DFT-PBEsol gives interstitial N at the (113) twin grain boundary in C54-phase TiSi2 (one solute atom per 0.72 nm², with a the shortest axis and c the longest) (remark: not checked against measurements) a minimum segregation energy over all sites, referenced to an interstitial site in bulk TiSi2 (negative = attractive) of -1.97 eV.